Computed values

According to GGA-PBE, FePtPdNi (Pmmm) has a net magnetic moment μ of 1.14 μB per atom.
At the r²SCAN level, Ba2CrVO6 (Fm-3m) shows a net magnetic moment μ of 0.00 μB per atom.